{"compound": "tetragonal Co3NiSi8", "space_group": "I4/mmm, #139", "method": "GGA-PBEsol", "density of states within about 0.4 eV of the Fermi level [states/eV per atom]": 0.253}